First-principles data

compound & system & functional & remark & binding energy (positive if bound) relative to 2 separate atoms of interstitial H 6.5 Å into the Si (Fermi level at the VBM of Si) [eV] & binding energy (positive if bound) relative to 2 separate atoms of interstitial H 6.5 Å into the Si (Fermi level at mid-gap of Si) [eV] & binding energy (positive if bound) relative to 2 separate atoms of interstitial H 6.5 Å into the Si (Fermi level at the CBM of Si) [eV] \\
\hline
O vacancy with added 2 H near the interface of HfO2/SiO2 on Si(001) (model 2) & interface 1 (SiO$_2$ on the upper Si(001) face), 0.0 Å into the Si & r2SCAN meta-GGA & one site in one model; not checked against measurements & 2.36 & 3.12 & 2.99 \\